Computed values

With r²SCAN, we obtain for NaDyO2 in I41/amd a nearest neighbours (Dy–O) of 2.28 Å and a nearest neighbours (Na–O) of 2.31 Å.

With r2SCAN+U, we obtain for PuTiF6 in No. 2 a nearest neighbours (Ti–F) of 1.94 Å and a nearest neighbours (Pu–F) of 2.28 Å.

Calculations on AlNpF6 in No. 225 with r²SCAN yield a nearest neighbours (Al–F) of 1.81 Å and a nearest neighbours (Np–F) of 2.31 Å.

With r2SCAN+rVV10, we obtain for Ba2OTe in No. 129 a nearest neighbours (Ba–O) of 2.43 Å and a nearest neighbours (Ba–Te) of 3.58 Å.

Calculations on Ca5CdPb3 in No. 193 with r²SCAN yield a nearest neighbours (Ca–Cd) of 3.21 Å and a nearest neighbours (Ca–Pb) of 3.23 Å.

Calculations on NaSr2AlAs3 in C2/m with r2SCAN+rVV10 yield a nearest neighbours (Al–As) of 2.45 Å, a nearest neighbours (As–As) of 2.48 Å, a nearest neighbours (Na–As) of 2.76 Å and a nearest neighbours (Sr–As) of 3.09 Å.

Calculations on cubic Yb2Ge2O7 with r²SCAN yield a nearest neighbours (Ge–O) of 1.90 Å and a nearest neighbours (Yb–O) of 2.13 Å.

With r2SCAN+rVV10, we obtain for Y2ZrTe4 in No. 12 a nearest neighbours (Zr–Te) of 2.92 Å and a nearest neighbours (Y–Te) of 3.04 Å.